rhombohedral Mg2Ni3Pt (space group R-3m), (11-20)-oriented surface
functional: DFT-r2SCAN
surface energy γ: 1.78 J/m2

rhombohedral B2BaO6Th (space group R-3)
functional: DFT-HSE06
theoretical band gap: 6.13 eV

Ba5Sr2O5(O2)2 (space group I4/mmm)
functional: HSEsol, of the electrons alone, at long wavelengths
refr. index: 1.883
Δn: 0.043

orthorhombic Bi6O13Sr4 (space group Amm2)
functional: DFT-HSE06
magnetization M: 0.00 μB/atom

tetragonal GaMg2NaTe4 (space group I-42m)
functional: r2SCAN+rVV10
bulk modulus: 33 GPa

Ca3Sc4O9 (space group C2/m)
functional: DFT-r2SCAN
modulus of rigidity: 83 GPa
Young's modulus: 211 GPa

tetragonal GeHgLi2O4 (space group I-42m)
functional: DFT-HSE06
theoretical band gap: 2.63 eV

rhombohedral ZnTa2O6 (zinc tantalate) (space group R3), He_i
functional: DFT-r2SCAN
ΔM_tot of the cell on adding one He atom: 0.00 μ_B

tetragonal BaPd4Si4Sr (space group P4/mmm)
functional: DFT-r2SCAN
mass density: 6.35 g/cm³
decomposition energy ΔEd (compound minus competing phases): 50 meV atom⁻¹
crystal binding energy relative to isolated atoms: 4.61 eV atom⁻¹
N(EF): 0.56 per eV per atom

tetragonal Ba2O7SrTi2 (space group I4/mmm)
functional: DFT-HSE06
theoretical smallest direct band-gap energy Eg,dir: 3.61 eV

Cd2Zn2TeSe3 (space group C2)
functional: r2SCAN+rVV10
average volume per atom: 26.6 A^3/atom

orthorhombic AlGa3N4 (space group Cmcm)
functional: a search for surface states (r2SCAN)
theoretical combined extension of occupied and unoccupied surface states into the gap: 0.21 eV
theoretical extension of filled surface states into the gap from the valence band edge: 0.19 eV
theoretical band gap narrowing due to unoccupied surface states: 0.02 eV